DFT results

Task: estimate the rigid-ion Morse (force field) result for rhombohedral magnesium zinc oxide Mg<sub>5</sub>Zn<sub>2</sub>O<sub>7</sub> in R-3m (uniaxial strain ∥ [11-20]: -1.5%).
Answer: strain-induced change in total energy 1.808 meV per atom and σ (uniaxial, tension positive) -4.158 GPa

Task: estimate the EAM (force field) result for hexagonal Co-Ag compound CoAg in P-6m2 ((11-20) in-plane biaxial strain of -2%).
Answer: strain-induced change in total energy 6.694 meV per atom and avg. in-plane stress (+ = tension) -3.639 GPa

Q: What does GFN1-xTB (tight binding) give for a two-dimensional crystal of TiSSe (in-plane strain: +3%, biaxial)?
A: The strain-induced change in total energy is 9.035 meV per atom and the average in-plane stress σ<sub>2D</sub> (+ tensile, − compressive) is 1.326 N/m.

Q: What does DFT-PBEsol give for orthorhombic Au-Ag-Cu-In compound AuAg<sub>2</sub>CuIn<sub>12</sub> in Pmm2 ((100) in-plane biaxial strain of -0.8%) (remark: doubtful)?
A: The strain-induced change in total energy is 0.720 meV per atom.

Q: What does DFT-PBEsol give for trigonal molybdenum cobalt nickel silicide Mo<sub>2</sub>Co<sub>2</sub>NiSi<sub>4</sub> in P3m1 ((0001) in-plane biaxial strain of +3%)?
A: The strain-induced change in total energy is 19.13 meV per atom and the avg. in-plane stress (+ = tension) is 6.616 GPa.

Q: What does GFN1-xTB (tight binding) give for alpha-Si<sub>3</sub>N<sub>4</sub> ((0001) in-plane biaxial strain of +3%)?
A: The strain-induced change in total energy is 21.91 meV per atom and the avg. in-plane stress (+ = tension) is 10.11 GPa.

Task: estimate the PET-OMat-S (machine-learned potential) result for Sr2AlTaO6 in C2/m (-1.5% uniaxial strain along [010]) (remark: doubtful).
Answer: strain-induced change in total energy 2.369 meV per atom and σ (uniaxial, tension positive) -4.138 GPa

Task: estimate the DFT-PBE result for trigonal niobium molybdenum nitride NbMoN<sub>2</sub> in P-3m1 (+1.6% biaxial strain in (0001), no Poisson relaxation) (remark: doubtful).
Answer: strain-induced change in total energy 11.53 meV per atom

Q: What does SevenNet-0 (machine-learned potential) give for C40 CrSi2 in P6222 (+1% uniaxial strain along [0001])?
A: The strain-induced change in total energy is 0.682 meV per atom and the σ (uniaxial, tension positive) is 1.728 GPa.

Task: estimate the PET-OMat-S (machine-learned potential) result for monoclinic platinum palladium ruthenium silicide Pt<sub>2</sub>Pd<sub>3</sub>RuSi<sub>3</sub> in Pm (uniaxial strain ∥ [100]: -1.5%).
Answer: strain-induced change in total energy 1.442 meV per atom and σ (uniaxial, tension positive) -2.071 GPa

Q: What does PET-OMat-S (machine-learned potential) give for monoclinic hafnium tantalum palladium silicide HfTaPd<sub>2</sub>Si<sub>4</sub> in Pm ((100) in-plane biaxial strain of -1%)?
A: The strain-induced change in total energy is 1.887 meV per atom and the avg. in-plane stress (+ = tension) is -2.033 GPa.

Task: estimate the rev-vdW-DF2 result for SnWO5 in Pmma (-1.6% biaxial strain in the (001) plane) (remark: doubtful).
Answer: strain-induced change in total energy 4.813 meV per atom

Task: estimate the DFT-PBE result for monoclinic Ge<sub>3</sub>Si<sub>3</sub>N<sub>8</sub> in C2 ((010) in-plane biaxial strain of +1%).
Answer: strain-induced change in total energy 1.978 meV per atom and avg. in-plane stress (+ = tension) 3.106 GPa

Task: estimate the SevenNet-l3i5+D3(BJ) (machine-learned potential) result for trigonal magnesium zinc oxide Mg<sub>2</sub>ZnO<sub>3</sub> in P-3m1 (uniaxial strain ∥ [0001]: -2.4%).
Answer: strain-induced change in total energy 4.215 meV per atom and σ (uniaxial, tension positive) -5.869 GPa

Q: What does DFT (LDA) give for trigonal Mo<sub>2</sub>S<sub>3</sub>Se in P3m1 (uniaxial strain ∥ [1-100]: -1.5%) (remark: doubtful: it includes the strain energy of another functional's geometry)?
A: The strain-induced change in total energy is -0.282 meV per atom.

Q: What does PET-OMat-S (machine-learned potential) give for rhombohedral MgCdSnGeO<sub>6</sub> in R3 (+3% biaxial strain in (0001), no Poisson relaxation)?
A: The strain-induced change in total energy is 24.35 meV per atom and the avg. in-plane stress (+ = tension) is 10.61 GPa.